First-principles data

Task: estimate the GGA-PBEsol result for Lu2PdAg (space group P4/mmm).
Answer: density of states within about 0.2 eV of the Fermi energy 0.656 states/eV per atom, mean Fermi velocity ⟨vF⟩ 5.830 10⁵ m/s, Voigt–Reuss–Hill shear modulus 33.97 GPa, polycrystalline Young's modulus (Hill) 91.17 GPa, elastic constant C11 130.9 GPa and elastic constant C12 80.26 GPa